Calculated properties

GGA-PBE run on Ge3Si3N8 (Cc), +2% biaxial strain in the (100) plane finished: mean in-plane stress, positive in tension = 7.179 GPa
DFT-LDA run on GaInPAs (Pmm2, orthorhombic) finished: shear modulus (Hill average) = 38.56 GPa, Young's modulus (Hill average) = 98.07 GPa